r2SCAN+rVV10 gives the etch step (*Si)SiCl3 + Cl2(g) → *SiCl + SiCl4(g) (Cl2 breaking the last Si-Si back bond) on H-terminated Si(111) with one H per top-layer Si atom (1.15 nm² cell) a bond length of the newly formed Si–Cl bond in the product state of 2.09 Å.